Calculated properties

Formula, System, Theory, Remark, Result
free-standing (110) slab of polar orthorhombic (Pca21) HfO2 with 8 cation layers, "polarization along c, NH3 adsorbed on both sides, 3 per side per 36 Å² surface cell", r2SCAN on r2SCAN+rVV10 geometries, not checked against measurements; some molecules are loosely bound and turn easily; sensitive to the arrangement of H, unsigned vacuum potential jump ΔV_vac between opposite faces 0.01 eV
gas-phase dissociative electron attachment e⁻ + SnCl2(SMe2) → SnCl(SMe2) + Cl⁻, -, PBE0-D3(BJ)//ωB97X-D3(BJ), not checked against measurements, minimum energy thermochemically required for the reaction at 0 K 0.48 eV